DFT results

crystal, space group, system, theory, remark, result
LaLuO₃(100) slab, "P2₁/m, #11", 11.9 Å film, PBE+D4, doubtful: it includes the strain energy of another functional's geometry, surface formation energy 0.91 J m⁻²
NbGeSb(100) slab, "P4/nmm, #129", 5.5 Å film, GGA-PBEsol, -, mean nearest-neighbour (NN) spacing 2.716 Å; z_max − z_min of the slab's atomic positions 3.708 Å; minimum interatomic distance 2.622 Å